DFT results

Compound, Symmetry, Theory, Remark, E_form [eV atom⁻¹], lab value
Lu₂SiSe, #166, r2SCAN-L, -, -1.32, -
Zn₂PtSn, #36, MACE-MPA-0 (machine-learned potential), -, -0.30, -
CrCu5, Cmmm, PET-OMat-S (machine-learned potential), -, 0.15, -
Cd3PbSe4, Pm-3m, PBEsol, -, -0.45, -
Ru₂Co₃Ni₂, #160, SevenNet-0 (machine-learned potential), not the ground state, 0.14, -
Ti₃PbO, #221, HSE06, -, -1.09, -
Nb₂CrRu, #225, rSCAN, -, -0.10, -
Au4CoSn2S7, C2, WC, not the ground state; doubtful: it includes the strain energy of another functional's geometry, -0.04, -
marcasite IrN₂, -, RPA@r2SCAN, -, 0.57, -
Ag2CdSiS2Se2, C2, PET-MAD-S 1.6 (machine-learned potential), -, -0.51, -
RuCu₃Al₆, #156, mBEEF, -, -0.41, -
NbTa₂SiC₄, #156, HSE06, -, -0.03, -
Ba2CoNiSb2, P-6m2, HSE06, doubtful, -0.70, -
AuS₂Cl, #20, rev-vdW-DF2, -, -0.23, -
C7H6N4Se, P-1, r2SCAN+D4, -, 0.11, -
CoCuAl, #107, MACE-MPA-0 (machine-learned potential), -, -0.21, -
PbCdSn₂SeS₃, #8, LDA, doubtful: it includes the strain energy of another functional's geometry, -0.52, -
RbNa5As2, Immm, PBEsol+D3, doubtful: it includes the strain energy of another functional's geometry, -0.38, -
Na₂TeCl₄Br₂, #139, HSE06, -, -1.01, -
HgWO4, I41/a, PBEsol, -, -1.52, HgWO4 (C2/c): formation enthalpy -937 kJ/mol (298 K)
Nb₃Te, #223, PET-OMAD-S (machine-learned potential), -, -0.23, -
LaCdGa₂Al₄, #123, TM, -, -0.18, -
3C-SiC, #216, r2SCAN-L, -, -0.30, "formation enthalpy -65.3 kJ/mol (cubic, beta, 298.15 K)"
La₂Cu₄GeSb₃, #115, PBEsol, -, -0.56, -